Crystal	System	Functional	N↑ − N↓ in the atom's Voronoi cell [electrons]
Si	indium–vacancy pair (In_Si–Vac_Si), charge -2, spin 1/2, about C2h symmetry, nucleus: Si with 4 Si at 2.35 to 2.37 Å, 2.35 Å from the atom with the most spin, mean of 4 alike	DD-PBE0 on HSE06 geometries	0.018